Formula & Case & Method & Electron work function [eV] \\
\hline
NaCl-type indium(II) telluride(001) & 15.4 Å thick layer & GGA-PBE & 4.30 \\